Simulation summary

When Au_ad on free-standing puckered single-layer SnSe is calculated with r²SCAN+rVV10, the favored charge state with the Fermi energy at the gap centre is 1 e.

We ran rev-vdW-DF2 on a vacancy of Se in free-standing monolayer PdSe2 (pentagonal) and found that its favored charge state with the Fermi energy at the gap centre is 0.00 e.

When Ir on Pt's site beside a vacancy of Se in free-standing monolayer 1T-PtSe2 is calculated with HSE, the favored charge state with the Fermi energy at the gap centre is 0.00 e, the largest stable q (signed) is 1 e and the most negative stable charge state is -1 e.

When Au on Te's site in free-standing monolayer 2H-MoTe2 is calculated with r²SCAN+rVV10, the favored charge state with the Fermi energy at the gap centre is 0.00 e.